Y10Al3Th4N12 (space group P-3m1) by DFT (r2SCAN) -> net magnetization 0.00 Bohr magnetons per atom
Al2 Cu1 F15 In2 (space group P2<sub>1</sub>/c) by r2SCAN+rVV10 -> net magnetization 0.00 Bohr magnetons per atom
C2 Si3 (space group Pnna) by DFT (r2SCAN) -> net magnetization 0.00 Bohr magnetons per atom
gallium orthovanadate (GaVO<sub>4</sub>) (space group C2/m) by DFT (r2SCAN) -> net magnetization 0.00 Bohr magnetons per atom
Al8 K7 N1 O15 Sr1 (space group P-1) by DFT (r2SCAN) -> net magnetization 0.00 Bohr magnetons per atom
CdZn7P16 (space group C2) by r2SCAN+rVV10 -> net magnetization 0.00 Bohr magnetons per atom
Ba1 Pb1 Se2 (space group C2/c) by DFT (r2SCAN) -> net magnetization 0.00 Bohr magnetons per atom
Li3Ga4SbTe6 (space group R3) by DFT (r2SCAN) -> net magnetization 0.00 Bohr magnetons per atom